crystal	symmetry	case	functional	remark	ω$_{max}$(Γ) [cm⁻¹]
trigonal CsGeSb	No. 156	-	DFT-PBEsol	without LO-TO splitting	202
tetragonal Nb$_{2}$IrCu	No. 123	-	DFT-PBEsol	without LO-TO splitting	220
tetragonal Mg$_{2}$ZnNi	No. 123	-	DFT (LDA)	without LO-TO splitting	356
triclinic TeOF$_{2}$	No. 1	-	r2SCAN+D3(BJ)	without LO-TO splitting	751
Ag2HgCl2Br2	C2	-	DFT-PBEsol	without LO-TO splitting	222
monoclinic AuAsS$_{2}$	No. 6	-	rev-vdW-DF2	without LO-TO splitting	389
monoclinic Li$_{2}$Ga$_{2}$S$_{3}$Se	No. 5	-	PET-OMAD-S (machine-learned potential)	without LO-TO splitting	383
tetragonal BeCdSi$_{2}$As$_{4}$	No. 82	uniaxial ε_[001] = -2.25%, ε$_{⊥}$ = 0	DFT-HSE06	without LO-TO splitting	492
monoclinic CdZn$_{5}$SSe$_{5}$	No. 8	sheared by +2.4% between the [001] and [010] axes	DFT-PBEsol	without LO-TO splitting	307
Ca3N2	P-3m1	+2.4% biaxial strain in the (10-10) plane, other dimensions held	DFT-PBEsol	without LO-TO splitting	397
tetragonal MgBeSe$_{2}$	No. 122	-	DFT-r2SCAN	without LO-TO splitting	499
cubic RbNaTa$_{2}$O$_{6}$	No. 225	-	DFT-PBEsol	without LO-TO splitting	919
monoclinic BiSbSTe$_{2}$	No. 8	-2% axial strain in the [010] direction	PET-OMAD-S+D3(BJ) (machine-learned potential)	without LO-TO splitting	226
wurtzite CdSe	-	+1% biaxial strain parallel to (10$\bar{1}$0)	PET-OMat-S (machine-learned potential)	without LO-TO splitting	170
tetragonal ordered In$_{0.4}$Ga$_{0.6}$N	No. 119	-	DFT-r2SCAN	without LO-TO splitting	670
monoclinic K$_{3}$MgCdBiO$_{6}$	No. 5	cell parameters taken from K$_{3}$MgCoBiO$_{6}$	DFT-HSE06	without LO-TO splitting	577